{"formula": "interstitial hydrogen near the interface between amorphous HfO₂ and monolayer WS₂", "case": "0.4 Å into monolayer WS₂ from interface 1, bonded to 1 O in charge state +1 and to 1 Hf in charge state -1", "xc": "TASK", "remark": "one site in one model; one charge is only metastable; its depth differs with its charge; the same calculation in HSE06 missed its lab check", "transition level above valence band of monolayer WS2 (+1/-1) [eV]": 2.23}